Computed values

Ti2AuGa in P4/mmm by r²SCAN → absolute value of the spin moment μS at the Ti site (SOC included) 0.72 μB
BiCrSe2 in R-3m by r2SCAN+rVV10 → absolute value of the spin moment μS at the Cr site (SOC included) 2.85 μB
Cs2LiGdAt6 in Fm-3m by r2SCAN+rVV10 → absolute value of the spin moment μS at the Gd site (SOC included) 6.99 μB
NaSr2OsO6 in P-1 by r²SCAN → absolute value of the spin moment μS at the Os site (SOC included) 0.41 μB, net μ_spin (SOC) 0.94 μB per formula unit